| Crystal | Space group | System | Functional | Remark | Result |
|---|---|---|---|---|---|
| BaMg₂Ga₆ intermetallic | Immm, no. 71 | In-on-Ga substitution (3-fold site), substitution level 1/24 | DFT (r2SCAN) | - | lattice parameter a 4.346 Å; b lattice parameter 7.716 Å; c-axis lattice parameter 12.02 Å; average distance from the dopant site to its 3 nearest neighbors 2.640 Å; change in cell volume per atom 1.678 % |
| lanthanum thallium iodide (LaTlI) | - | two-dimensional crystal | HISS | - | E_vac − E_VBM 4.23 eV |
| BaSrMgIn intermetallic | F4̄3m, no. 216 | (110) facet, 5.8-Å-thick slab | hybrid DFT (HSE06) | - | calculated electronic band gap 0.00 eV |
| tantalum molybdenum selenide (TaMo₃Se₈) | Pmm2, no. 25 | S-on-Se substitution (site 3 of 4), substitution level 1/16 | HSE06+D3(BJ) | doubtful: the cells may differ in a second way, such as a distortion that only some of them made, so their differences needn't come from the stated change | mean density of states in a window of roughly ±0.4 eV centred on E_F 0.126 states/eV per atom |
| MgZn2Sn5O8 | Pmm2 | - | rVV10 | - | ΔH_f -1.48 eV atom⁻¹ |
| HfTi₂Al₄ intermetallic | I4/mmm, no. 139 | (101) facet, 4.1-Å-thick slab | DFT (r2SCAN) | - | surface energy 1.87 J/m2 |
| MnCo2 | Fd-3m | Fe substituting for Mn, 1 in 8 | HSE12 | doubtful: the cell isn't fully relaxed | mean density of states in a window of roughly ±0.4 eV centred on E_F 0.291 states/eV per atom; spin polarisation in the vicinity of the Fermi level -33.67 %; total spin moment m_s of the cell 61.19 Bohr magnetons; largest on-site spin moment 4.193 Bohr magnetons |
| WCoNi₂ intermetallic | I4/mmm, no. 139 | - | DFT (PBEsol) | - | mean density of states in a window of roughly ±0.4 eV centred on E_F 0.929 states/eV per atom |
| HfIrNi intermetallic | P2₁/m, no. 11 | - | PBEsol+DMFT | - | maximum long-time d-shell magnetic moment in the paramagnetic phase 0.108 Bohr magnetons; largest unscreened (instantaneous) d-shell local moment 1.038 Bohr magnetons; quasiparticle mass enhancement 1.259 |
| hafnium zirconium sulfide (HfZr₁₅S₈) | P3m1, no. 156 | - | GFN1-xTB (tight binding) | doubtful: the cell isn't fully relaxed | mean density of states in a window of roughly ±0.4 eV centred on E_F 4.129 states/eV per atom |
| chromium nitride (CrN) | P6₃/mmc, no. 194 | (112̄0) facet, 5.3-Å-thick slab | DFT (PBEsol) | - | calculated electronic band gap 0.00 eV |
| strontium palladium bismuth oxide (SrPdBi₂O₆) | R3, no. 146 | Ag-on-Pd substitution, substitution level 1/4 | MACE-MPA-0 (machine-learned potential) | - | substitution energy 0.60 eV |